Simulation summary

amorphous InGaZnO4 generated with a cooling rate of 270 K/ps, Zn atom (neighbours O at 1.92, 1.97 and 1.98 Å; nearest metal Zn at 2.82 Å; 2.09 Å from the defect) at an O vacancy (charge +1; the missing O was bonded to 1 In, 1 Ga and 2 Zn; nearest metals Ga at 1.6 Å, Zn at 2.1 Å, In at 2.3 Å, Zn at 2.7 Å and Ga at 3.4 Å) by HSE06 on r2SCAN geometries (remark: not checked against measurements; a learned potential made the glass; the structure isn't a minimum in HSE06; the isotropic part lacks core polarization; this form is never the stable one in HSE06) → isotropic ⁶⁷Zn hyperfine coupling 106 MHz, principal ⁶⁷Zn hyperfine value (smallest in size) 98.0 MHz, principal ⁶⁷Zn hyperfine value (middle in size) 99.0 MHz, principal ⁶⁷Zn hyperfine value (largest in size) 120 MHz
amorphous SiO2 with 4.1 OH per nm², reaction O-[C3H9Si]* + Ru(acac)2(CO)2 → O-Ru(acac)(CO)2* + [C3H9Si]acac (Ru(acac)2(CO)2 = bis(acetylacetonato)dicarbonylruthenium) at a full inhibitor layer of (dimethylamino)trimethylsilane (bound by SiMe3(NMe2) + H* → SiC3H9* + C2H7N; 2.8 per nm²), 1.45 nm² cell, gas at 10 Pa by transition-state theory on r2SCAN+rVV10 (remark: not checked against measurements; from a constrained structure, not a true saddle; one patch of a glass that a learned potential made; the slab has a lower form; with estimated vibrations) → log10 of the prefactor of the reaction from the adsorbed state in s⁻¹ (250 °C) 10.7, log10 of the rate constant of the reaction from the adsorbed state in s⁻¹ (250 °C) -25.8
clean (0001) surface of ruthenium, reaction RuCp2 → C10H9Ru* + H* (by C-H scission; RuCp2 = bis(cyclopentadienyl)ruthenium) at a full inhibitor layer of butanal (bound by butanal → C4H7O* + ½ H2; 3.8 per nm²), less one molecule per cell,, surface cell area 1.57 nm² by r2SCAN+rVV10 (remark: not checked against measurements; the inhibitors move aside, over an unknown barrier) → transition-state energy (relative to the separated reactants) -0.67 eV, activation barrier (from the adsorbed state) 0.22 eV, shift of the transition-state energy by the inhibitor (inhibited less uninhibited surface, each at its best site) 1.41 eV, reaction energy (from the separated reactants to the adsorbed products) -1.56 eV
monoclinic HfO2 (P2_1/c, monoclinic), Ir substitutional on Hf (IrHf), lowest formation energy configuration for each q by HSE (remark: not checked against measurements) → transition level above valence band (0/-1) 2.59 eV, pressure coefficient of the transition level's height above the valence band (0/-1) 14 meV/GPa, pressure coefficient of the transition level's depth below the conduction band (0/-1) -14 meV/GPa
reaction MoO(acac)2* → MoO(acac)* + acac* on Mo(110), acac: acetylacetonate by harmonic transition-state theory on r2SCAN+rVV10//rev-vdW-DF2 (remark: the same calculation in rev-vdW-DF2 missed its lab check on barriers; the barrier may be far too high, as the path may not begin at the reactant's lowest pose) → log10 of the forward rate constant in s⁻¹ (200 °C) 7.2, log10 of the forward rate constant in s⁻¹ (300 °C) 8.4, log10 of the forward rate constant in s⁻¹ (400 °C) 9.2, log10 of the backward rate constant in s⁻¹ (300 °C, per site at unit coverages) -0.2